First-principles data

At the DFT (r2SCAN) level, the (110) surface plane of tetragonal CaZn11 (No. 141) shows a work function of 3.93 eV.
At the the Boltzmann equation for a metal (on r2SCAN's electron-phonon coupling, with PBEsol's spin-orbit correction) level, tetragonal Ta2ReB2 (No. 127) shows a conduction-electron mean free path at 300 K calculated with r2SCAN plus any correction for spin-orbit interaction of 6.8 nm, a phonon-limited electrical resistivity at 300 K of 26.18 μΩ-cm, a r2SCAN resistivity of a square wire of width 8 nm at 300 K, including any spin-orbit correction of 37.1 μΩ-cm, an electron Drude lifetime τ_D at T = 300 K from r2SCAN, with spin–orbit correction if any of 11.7 fs, a ρ_max/ρ_min over directions (r2SCAN, SOC-corrected where applicable) of 1.36 and a lowest principal value of ρ_e-ph at 300 K from r2SCAN with any correction for spin-orbit interaction of 21.59 μΩ-cm.
At the rev-vdW-DF2 level, tetragonal Th2Rh2Cd (No. 127) shows a ρ of 11.53 g/cm^3, an E_compound − E_competing phases of 4 meV per atom and a N(E_F) of 0.65 per eV per atom.
According to r2SCAN+U, orthorhombic NiTeO3 (nickel tellurite) (No. 62) (remark: without scattering by spins) has a lattice thermal conductivity along the a axis at 300 K from the Boltzmann transport equation with r2SCAN+U of 4.44 W m⁻¹ K⁻¹, a κ_lat,b (300 K, BTE, r²SCAN+U) of 4.81 W m⁻¹ K⁻¹, a lattice thermal conductivity along the c axis at 300 K (BTE, r2SCAN+U) of 4.38 W m⁻¹ K⁻¹, a largest principal value of the r2SCAN+U BTE lattice thermal conductivity tensor at 300 K of 4.81 W m⁻¹ K⁻¹ and a directionally averaged isotopically pure lattice thermal conductivity κ_lat at 300 K from the Boltzmann transport equation with r²SCAN+U of 4.59 W m⁻¹ K⁻¹.
At the hybrid DFT (HSE06) level, AgZnGaTe3 (C2221) (temperature: 300) shows a HSE06 lattice thermal conductivity κ_lat in the c direction at 300 K from the phonon Boltzmann equation of 3.32 W m⁻¹ K⁻¹.
At the ensemble Monte Carlo (on r2SCAN's valleys corrected by HSE06) level, tetragonal AgZn2InS4 (No. 82) (bands: hse06, direction: fastest, kelvin: 300, field: 100, length: 50) shows an average electron velocity over the first 50 nm at 100 kV/cm of 2.36 10⁷ cm/s and a MC-simulated electron mobility μ_n along the applied field of 570 cm²/(V s).
According to r2SCAN+rVV10, tetragonal ScTe4 (No. 124) (remark: without scattering by electrons; metallic, and in good metals electrons carry most of the heat; the lattice part leaves out scattering by electrons, so may be too high) has an electronic thermal conductivity at 300 K from the Wiedemann–Franz law (r2SCAN) of 8.70 W m⁻¹ K⁻¹, a r2SCAN-BTE κ_l ∥ a at 300 K of 2.60 W m⁻¹ K⁻¹, a lattice thermal cond. κ_latt ∥ b (T = 300 K, r2SCAN, Boltzmann eq.) of 2.60 W m⁻¹ K⁻¹, a r2SCAN BTE lattice thermal conductivity along c at 300 K of 3.33 W m⁻¹ K⁻¹, a direction-averaged phonon thermal conductivity of the isotopically pure crystal at 300 K from the Boltzmann transport equation with r2SCAN of 2.89 W m⁻¹ K⁻¹ and a largest eigenvalue of κ_lat (r2SCAN, phonon BTE, T = 300 K) of 3.33 W m⁻¹ K⁻¹.
According to DFT (r2SCAN), Ti3ON (R3c) has a lowest principal value of ρ_e-ph at 300 K from r2SCAN with any correction for spin-orbit interaction of 65.29 μΩ-cm.
At the hybrid DFT (HSE06) level, CaAl2O4 (P21/m) shows a theoretical bandgap energy of 6.95 eV.
According to r2SCAN+rVV10, the (132) surface of TiTa6Mo5 (Cmmm) has a work function of 4.79 eV.
At the DFT (r2SCAN) level, monoclinic SiPN3 (No. 4) shows a ρ of 3.00 g/cm^3, an E_compound − E_competing phases of 10 meV per atom and a cohesive energy E_c of 5.29 eV atom⁻¹.
At the Boltzmann equation in r2SCAN+U level, orthorhombic Cr2GeTeO8 (No. 65) shows a proportion of κ_lat due to intermode phonon tunnelling at 300 K (Boltzmann transport, r²SCAN+U) of 1.00 % and a mean relative phonon linewidth at 300 K (BTE, r2SCAN+U) of 0.70 %.
According to DFT (r2SCAN), tetragonal LaCo2Ge2 (No. 139) has a heat of formation of -0.54 eV atom⁻¹.
At the DFT (PBEsol) level, the (11-23) surface of Y3Rh4Hg (R-3m) shows a work function of 3.57 eV.
According to r2SCAN, for the best-conducting or the mean polarisation, cubic Pd5Se8 (No. 216) (remark: above a zero of ε1 at 0.19 eV that is too damped to count) has a lowest plasmon energy (best-conducting or mean polarization) of 19.13 eV.
At the rev-vdW-DF2 level, hexagonal TaMoSe4 (No. 187) shows a heat of formation of -0.73 eV atom⁻¹.